Computed values

one added water molecule (whole or as two hydroxyls) in amorphous In-Zn oxide (In:Zn = 2:1) was studied in r²SCAN (remark: a learned potential made the glass; not checked against measurements, and a related check on crystals missed), where its standard deviation over sites beside voids of the energy as two hydroxyls less that as the whole molecule equals 0.37 eV.